- Ba3Bi2C7 in I4/mmm: DFT (r2SCAN) mass per unit volume 6.364 g/cm3, average nearest-neighbor distance 2.471 angstrom, a-axis lattice constant 4.342 angstrom, lattice parameter c 25.30 angstrom, C-site bond distance averaged over the first neighbor shell 2.417 angstrom
- Ba2RuFeO6 in Fm-3m, ε_[111] = -1.5%, uniaxial: v2-sregTM average DOS within approximately ±0.2 eV of the Fermi level 0.510 states/eV per atom, spin polarisation near the Fermi level 68.46 %, highest spin magnetic moment among all atomic sites 3.895 Bohr magnetons
- Ca3PtPd8 in R-3m: r2SCAN+SOC average DOS within approximately ±0.4 eV of the Fermi level 0.576 states/eV per atom
- TlInF2 in Amm2: PET-MAD-S 1.6 (machine-learned potential) frequency of the lowest Γ-point optical mode (negative values denote imaginary frequencies) -95.66 1/cm